| compound | case | method | remark | oxygen-17 quadrupolar coupling C_Q [MHz] | EFG asymmetry parameter η |
|---|---|---|---|---|---|
| amorphous form of InGaZnO₄ | O atom (bonded to 1 Ga and 2 Zn; 1.85 Å from the defect) at interstitial H (charge +1; as a hydroxyl; nearest metals Ga at 2.3 Å, Ga at 2.4 Å, Zn at 2.6 Å, Zn at 2.6 Å and Ga at 2.9 Å) | r2SCAN | such values missed their lab check; a learned potential made the glass | -4.75 | 0.38 |